DFT results

Compound & Symmetry & Theory & Remark & Result \\
\hline
aluminum nitride (AlN) & No. 160 & r2SCAN meta-GGA & signs depend on the cell's orientation & piezoelectric charge constant (d15) 2.5 pC/N; piezoelectric charge constant (d22) -0.2 pC/N; piezoelectric charge constant (d31) 1.1 pC/N; piezoelectric charge constant (d33) -2.5 pC/N \\
MgHgCd2Se4 & I-42m & r2SCAN+rVV10 and r2SCAN & signs depend on the cell's orientation & piezoelectric charge constant (d14) 11.7 pC/N; piezoelectric charge constant (d36) 11.1 pC/N \\
Ti2Pt2AlSb & I-42d & r2SCAN meta-GGA & signs depend on the cell's orientation & piezoelectric charge constant (d14) 2.8 pC/N; piezoelectric charge constant (d36) 3.5 pC/N \\
nickel iron vanadium oxide (NiFeV4O12) & No. 5 & r2SCAN+U and HSE06 & signs depend on the cell's orientation & piezoelectric charge constant (d34) -7.3 pC/N; piezoelectric charge constant (d36) 10.1 pC/N \\
ZnO & R3m & r2SCAN meta-GGA & signs depend on the cell's orientation & piezoelectric charge constant (d15) -12.9 pC/N; piezoelectric charge constant (d22) 1.7 pC/N; piezoelectric charge constant (d31) -5.0 pC/N; piezoelectric charge constant (d33) 10.0 pC/N \\
tetragonal chalcocite (Cu2S) & - & r2SCAN meta-GGA & signs depend on the cell's orientation & piezoelectric charge constant (d14) -1.7 pC/N \\
zinc indium sulfide (Zn3In2S6) & No. 156 & r2SCAN+rVV10 and r2SCAN & signs depend on the cell's orientation & piezoelectric charge constant (d15) -6.4 pC/N; piezoelectric charge constant (d22) -0.4 pC/N; piezoelectric charge constant (d31) 0.9 pC/N; piezoelectric charge constant (d33) -8.2 pC/N \\
GaAlS3 & Cc & r2SCAN meta-GGA & signs depend on the cell's orientation & piezoelectric charge constant (d11) -2.4 pC/N; piezoelectric charge constant (d12) -1.3 pC/N; piezoelectric charge constant (d13) 1.0 pC/N; piezoelectric charge constant (d15) -4.2 pC/N; piezoelectric charge constant (d24) -5.1 pC/N; piezoelectric charge constant (d26) -2.0 pC/N \\
MgAl2SiN4 & No. 121 & r2SCAN meta-GGA & signs depend on the cell's orientation & piezoelectric charge constant (d14) -2.7 pC/N; piezoelectric charge constant (d36) -5.2 pC/N \\
Ca4Ti4GeSi3O20 & P1 & r2SCAN meta-GGA & signs depend on the cell's orientation & piezoelectric charge constant (d31) -0.6 pC/N; piezoelectric charge constant (d32) 0.2 pC/N; piezoelectric charge constant (d33) 0.2 pC/N; piezoelectric charge constant (d34) 0.0 pC/N; piezoelectric charge constant (d35) -0.2 pC/N; piezoelectric charge constant (d36) 0.4 pC/N \\
PtGeSe & No. 29 & r2SCAN meta-GGA & signs depend on the cell's orientation & piezoelectric charge constant (d15) -3.4 pC/N; piezoelectric charge constant (d24) 0.1 pC/N; piezoelectric charge constant (d31) -1.4 pC/N; piezoelectric charge constant (d32) 1.6 pC/N; piezoelectric charge constant (d33) 0.1 pC/N \\
cadmium zinc telluride (CdZnTe2) & No. 8 & r2SCAN+rVV10 and r2SCAN & signs depend on the cell's orientation & piezoelectric charge constant (d11) 0.4 pC/N; piezoelectric charge constant (d12) 0.5 pC/N; piezoelectric charge constant (d13) -0.1 pC/N; piezoelectric charge constant (d15) -2.1 pC/N; piezoelectric charge constant (d24) 2.1 pC/N; piezoelectric charge constant (d26) 2.5 pC/N \\